Calculated properties

crystal & system & method & remark & polymorph energy of the bulk from which the slab was cut, measured from the monoclinic (P21/c) bulk [meV per cation] \\
\hline
freestanding (001)-oriented ZrO₂ thin film 6 cation layers thick, cut from the ferroelectric orthorhombic Pca2_1 phase & polar axis ∥ c, H₂O coverage of 3 per 27 Å² cell on each face, face signs from as-cut P & one-shot HSE06 on r²SCAN+rVV10 orbitals and geometries & not checked against measurements & 62.4 \\
freestanding (011)-oriented HfO₂ thin film 8 cation layers thick, cut from the ferroelectric orthorhombic Pca2_1 phase & polar axis [001], 1 added O (peroxo) per side per 37 Å² cell & LDA on r²SCAN+rVV10 geometries & not checked against measurements & 48.6 \\